Simulation summary

At the r²SCAN+rVV10 level, monoclinic C2HAg2ClN2S2 in No. 14 shows a mh* (9° from a) of 1.9 m0, a hole effective mass at 9° from the normal to the ab plane of 4.4 m0 and a hole eff. mass (b direction) of 4.9 m0. At the r²SCAN+U level, AcFe2PaO8 in I-4m2 shows an ab-plane hole mass of 1.1 m0 and a hole eff. mass (c direction) of 5.0 m0. At the r2SCAN level, tetragonal Ba2CuIrO6 in No. 139 shows an ab-plane hole mass of 3.8 m0 and a hole eff. mass (c direction) of 20 m0. According to r2SCAN, monoclinic Ac(SeO4)Cl in No. 12 has a hole eff. mass (c direction) of 0.74 m0.